Computed values

According to DFT (PBEsol), HgZnCd2S4 in Amm2 has a density of 5.471 g/cm³, a mean distance to the nearest neighbour of 2.430 Å, a lattice constant a of 4.039 Å, a lattice constant b of 8.110 Å, a lattice constant c of 11.47 Å and a mean distance from Zn to its 4 nearest neighbours of 2.370 Å. According to vdW-DF3-opt2, a (11-20) slab of Ba3Ca in P-6m2 (4.2 Å slab) (remark: doubtful: a label or description may not fit the structure that was computed) has a density of states within about 0.2 eV of the Fermi level of 1.927 states/eV per atom. At the HSE12 level, a nanosheet of Ge4SeSTe2 (remark: doubtful) shows an electron affinity of 3.33 eV. According to DFT (r2SCAN), a (100) slab of BaSrRu2O6 in I-42m (11.1 Å slab) has a work function of 4.28 eV.